Simulation summary

Within vdW-DF-C09, MnP-type PtSi is found to have an average DOS within approximately ±0.2 eV of the Fermi level of 0.241 states/eV per atom. Within optB86b-vdW, K2AuBr2Cl2 [Cmmm] (-1% biaxial strain in the (001) plane) is found to have an average DOS within approximately ±0.2 eV of the Fermi level of 0.418 states/eV per atom, an E(ε) − E(0) of 0.896 meV/atom and a mean in-plane stress (negative in compression) of -0.406 GPa. orthorhombic SrAgSn [Imm2] was studied in AM05, where its average DOS within approximately ±0.2 eV of the Fermi level equals 0.393 states/eV per atom. cubic HfTiRu2 [Fm-3m] was studied in DFT-PBEsol, where its average DOS within approximately ±0.2 eV of the Fermi level equals 0.217 states/eV per atom. Within DFT (r2SCAN), monoclinic Ba2AuIn3 [Cm] (at 4 GPa) is found to have an average DOS within approximately ±0.2 eV of the Fermi level of 0.695 states/eV per atom. Within DFT (LDA), hexagonal ScS [P63/mmc] is found to have an average DOS within approximately ±0.2 eV of the Fermi level of 0.590 states/eV per atom and an average Fermi velocity of 4.067 10⁵ m/s. Within DFT-PBEsol, cubic Zn4TeSe3 [Pm-3m] is found to have an average DOS within approximately ±0.2 eV of the Fermi level of 0.379 states/eV per atom, an arithmetic mean of the Voigt and Reuss shear moduli of 34.93 GPa, an aggregate Young's modulus Y (VRH) of 91.10 GPa, a second-order elastic constant C11 of 133.7 GPa, a second-order elastic constant C12 of 49.37 GPa and a second-order elastic constant C44 of 30.79 GPa. cubic Ti4C3N [Pm-3m] was studied in BEEF-vdW, where its average DOS within approximately ±0.2 eV of the Fermi level equals 0.233 states/eV per atom, its arithmetic mean of the Voigt and Reuss shear moduli equals 195.3 GPa, its aggregate Young's modulus Y (VRH) equals 467.5 GPa, its second-order elastic constant C11 equals 539.0 GPa, its second-order elastic constant C12 equals 116.0 GPa and its second-order elastic constant C44 equals 185.2 GPa. Within HISS, trigonal Ru2Al7 [P-31m] (remark: doubtful) is found to have an average DOS within approximately ±0.2 eV of the Fermi level of 0.362 states/eV per atom. tetragonal Co4Al3Sn [P4/mmm] (on the lattice of Co4Al3Ge) was studied in DFT (r2SCAN), where its average DOS within approximately ±0.2 eV of the Fermi level equals 0.310 states/eV per atom, its spin polarization around the Fermi energy equals 51.21 % and its highest spin moment of any atom equals 0.787 μB. BaMg2In2 [I4/mmm] was studied in rSCAN, where its average DOS within approximately ±0.2 eV of the Fermi level equals 0.485 states/eV per atom. Within DFT (r2SCAN), trigonal TaNb2S2Se4 [P3m1] is found to have an average DOS within approximately ±0.2 eV of the Fermi level of 0.609 states/eV per atom. Within optB88-vdW, cubic Hf4BN3 [Pm-3m] is found to have an average DOS within approximately ±0.2 eV of the Fermi level of 0.280 states/eV per atom. orthorhombic Cr2Ir [Cmcm] (+3.38% shear strain between [100] and [010]) was studied in hybrid DFT (HSE06), where its average DOS within approximately ±0.2 eV of the Fermi level equals 0.534 states/eV per atom, its E(ε) − E(0) equals 6.013 meV/atom and its tangential stress equals 4.561 GPa. Ta3W2N5 [P-6m2] was studied in DFT-PBEsol, where its average DOS within approximately ±0.2 eV of the Fermi level equals 0.362 states/eV per atom, its arithmetic mean of the Voigt and Reuss shear moduli equals 200.0 GPa, its aggregate Young's modulus Y (VRH) equals 510.1 GPa, its second-order elastic constant C11 equals 661.8 GPa, its second-order elastic constant C12 equals 196.4 GPa and its second-order elastic constant C13 equals 235.9 GPa. rhombohedral Ta3Mo3Sb2 [R32] was studied in hybrid DFT (HSE06), where its average DOS within approximately ±0.2 eV of the Fermi level equals 0.383 states/eV per atom. Within DFT (r2SCAN), tetragonal BaMgZnGa2 [I-4m2] is found to have an average DOS within approximately ±0.2 eV of the Fermi level of 0.417 states/eV per atom. tetragonal CsN2 [I4/mmm] was studied in r2SCAN+SOC, where its average DOS within approximately ±0.2 eV of the Fermi level equals 0.651 states/eV per atom and its average Fermi velocity equals 3.796 10⁵ m/s. trigonal ZrTaSnS6 [P3m1] (on the lattice of ZrTaSnSe6) was studied in vdW-DF-cx, where its average DOS within approximately ±0.2 eV of the Fermi level equals 0.340 states/eV per atom. Within DFT (r2SCAN), tetragonal Zr2TiVN4 [I4/mmm] (remark: not the ground state; doubtful) is found to have an average DOS within approximately ±0.2 eV of the Fermi level of 0.251 states/eV per atom, a spin polarization around the Fermi energy of -23.09 % and a highest spin moment of any atom of 2.073 μB. Within DFT (r2SCAN), CaYPt2 [P4/mmm] is found to have an average DOS within approximately ±0.2 eV of the Fermi level of 0.411 states/eV per atom, an average Fermi velocity of 7.285 10⁵ m/s, a polarization-averaged intraband plasma energy of 6.139 eV, an in-plane Drude plasma frequency of 6.095 eV, a c-axis Drude plasma frequency of 6.225 eV and a ⟨ρλ⟩ (orientational average) of 11.70 10⁻¹⁶ Ω m². Within r2SCAN+rVV10, orthorhombic CaMg2PdPt [Cmcm] (remark: doubtful) is found to have an average DOS within approximately ±0.2 eV of the Fermi level of 0.299 states/eV per atom. tetragonal LaPtPb3 [I4mm] was studied in WC, where its average DOS within approximately ±0.2 eV of the Fermi level equals 0.382 states/eV per atom. cubic Sc3GaN [Pm-3m] was studied in DFT (r2SCAN), where its average DOS within approximately ±0.2 eV of the Fermi level equals 0.441 states/eV per atom, its arithmetic mean of the Voigt and Reuss shear moduli equals 93.95 GPa, its aggregate Young's modulus Y (VRH) equals 223.0 GPa, its second-order elastic constant C11 equals 254.7 GPa, its second-order elastic constant C12 equals 50.47 GPa and its second-order elastic constant C44 equals 88.88 GPa. tetragonal CaScRh2 [P4/mmm] (on the lattice of CaYRh2) was studied in LDA (VWN)+SOC (remark: doubtful), where its average DOS within approximately ±0.2 eV of the Fermi level equals 0.469 states/eV per atom and its average Fermi velocity equals 5.339 10⁵ m/s. Within hybrid DFT (HSE06), fluorite-type PtAl2 [Fm-3m] (-3.6% uniaxial strain along [001], other dimensions held) is found to have an average DOS within approximately ±0.2 eV of the Fermi level of 0.330 states/eV per atom, an average Fermi velocity of 11.70 10⁵ m/s, an E(ε) − E(0) of 15.83 meV/atom and an applied uniaxial stress (σ > 0 for tension) of -8.297 GPa. Hg2SeTe [Pmmn] (on the lattice of Sn2SeTe) was studied in SOGGA11 (remark: doubtful), where its average DOS within approximately ±0.2 eV of the Fermi level equals 0.496 states/eV per atom. Within r2SCAN+D3(BJ), hexagonal TaMoRu3Ag3 [P-6m2] is found to have an average DOS within approximately ±0.2 eV of the Fermi level of 0.777 states/eV per atom. hexagonal HfS [P63/mmc] was studied in OFR2, where its average DOS within approximately ±0.2 eV of the Fermi level equals 0.285 states/eV per atom and its average Fermi velocity equals 5.186 10⁵ m/s. monoclinic WNb [P21/m] (on the lattice of TaNb) was studied in HSEsol, where its average DOS within approximately ±0.2 eV of the Fermi level equals 0.669 states/eV per atom and its average Fermi velocity equals 5.868 10⁵ m/s. TiMo2RuN2 [Imm2] was studied in HISS, where its average DOS within approximately ±0.2 eV of the Fermi level equals 0.218 states/eV per atom. Within r2SCAN+SOC, orthorhombic IrCu3 [Pmmm] (on the lattice of IrRh3) is found to have an average DOS within approximately ±0.2 eV of the Fermi level of 0.805 states/eV per atom and an average Fermi velocity of 3.227 10⁵ m/s.